crystal & system & functional & remark & result \\
\hline
α-Al₂O₃ & Y–Cl complex (YAl–ClO), charge +1, atom: Al with 5 O at 1.78 to 2.01 Å and 1 Cl at 2.14 Å, 2.1 Å from the defect & r2SCAN & - & Bader charge of Al (ground state) 2.49 e; change in the Bader charge of Al (from the perfect crystal) -0.02 e \\
AlN(0001), with three F for every four top Al atoms & surface Al atom (bonded to 3 N; 2.0 Å below the adsorbate-free surface's top heavy atom) beside intact adsorbed SiH2Cl2, coverage 1.00 per nm² & r2SCAN on r2SCAN+rVV10 geometries & the slab has an unscreened polarization field; at best metastable, as a reacted form is lower; a bond of the surface opens & Bader charge of Al (ground state) 2.37 e; Bader charge of Al (with the core hole, counting its charge) 2.58 e \\